Simulation summary

Ni₂SeS in Cmm2; r²SCAN; unscreened plasma energy of free electrons 3.55 eV; least unscreened plasma energy over polarisations 3.42 eV; lowest plasmon 3.43 eV; width of clear window above plasmon 0.00 eV; plasmonic quality −ε1/ε2 at 633 nm 0.68; sunlight absorbed by an opaque piece 41 %